PBEsol, harmonic gives the Tm-Ir-Hg compound Tm<sub>4</sub>IrHg<sub>3</sub> in P4/mmm (element: Ir) a root-mean-square displacement of Ir along one axis at 298 K by PBEsol of 0.134 Å.